First-principles data

LDA run on TiMo7 (Cmmm) finished: density of states within about 0.2 eV of the Fermi energy = 0.719 states/eV per atom